Computed values

ScMg$_5$Pt$_6$ (Cmmm) / r2SCAN / elastic constant (C44): 84.5 GPa / elastic constant (C55): 82.1 GPa / elastic constant (C66): 82.0 GPa
MnC₄H₄O₄·4H₂O (P1̄, #2) / r2SCAN+U+rVV10 / elastic constant (C45): 13.8 GPa / elastic constant (C46): -1.2 GPa / elastic constant (C56): -0.9 GPa
Ca$_8$Bi$_5$As (I$\bar{4}$) / r2SCAN+rVV10 / elastic constant (C16): -4.4 GPa
La6ON5 (C2/m) / r2SCAN / elastic constant (C11): 224 GPa / elastic constant (C12): 84.7 GPa / elastic constant (C13): 85.5 GPa / elastic constant (C22): 226 GPa / elastic constant (C23): 85.8 GPa / elastic constant (C33): 225 GPa